First-principles data

We ran r2SCAN+rVV10 on one Mo ad-atom on Mo(110) covered by 1.0 ML of pseudomorphic Ru (remark: the added element's arrangement is assumed) and found that its exchange-reaction energy with a surface atom is 0.309 eV.

We ran r2SCAN+rVV10 on a single Mo adatom on 1.5% biaxially tensile-strained Cu(100) and found that its exchange-reaction energy with a surface atom is -0.554 eV.

We ran RPBE on a single Ru adatom on Co(0001) with Mg in a quarter of its top layer (remark: the added element's arrangement is assumed) and found that its exchange-reaction energy with a surface atom is -0.139 eV.